Simulation summary

Crystal  Symmetry  Case  Functional  Result
orthorhombic CaAcSnN₃  Pmmn  119Sn Mössbauer resonance  r2SCAN meta-GGA  Sn Mössbauer isomer shift with respect to CaSnO₃ or SnO₂ 1.03 mm/s; electric quadrupole splitting at the tin nucleus 0.59 mm/s; principal EFG component Vzz at the Sn site 6.16 ×10²¹ V/m²; EFG asymmetry parameter η at the Sn site 0.99
monoclinic La₂NiAu  P2₁/m  -  r2SCAN meta-GGA  volume 25.5 A^3/atom
triclinic NbP₂S₆  P1  -  HSE06 hybrid DFT  calculated Eg 1.31 eV
monoclinic KTl₂NpBr₆  P2₁/c  -  r2SCAN+U  mean Bader effective charge QB of K 0.85 e; mean Bader effective charge QB of Tl 0.72 e; mean Bader effective charge QB of Np 2.00 e; mean Bader effective charge QB of Br -0.71 e